rhombohedral CaPt3 (R-3m) was studied in r²SCAN, where its shear modulus equals 65.6 GPa, its Young's modulus equals 174 GPa, its Poisson ratio equals 0.32, its density equals 14.1 g/cm³, its hydrostatic bulk modulus equals 165 GPa and its universal anisotropy index equals 0.39.

Within r²SCAN+U+rVV10, monoclinic KNaCoBr4 (P21/m) is found to have a mean electron mass of 40.00 m_e.

Zr5Si2As2 (Cmce) was studied in r²SCAN, where its reflectance (450 nm) equals 42 %, its reflectance (550 nm) equals 43 %, its reflectance (633 nm) equals 47 % and its reflectance (650 nm) equals 48 %.

triclinic C13H6S12 (P-1) was studied in r²SCAN+rVV10, where its mean Bader basin volume (C) equals 9.8 Å³, its mean Bader basin volume (H) equals 6.2 Å³ and its mean Bader basin volume (S) equals 24.7 Å³.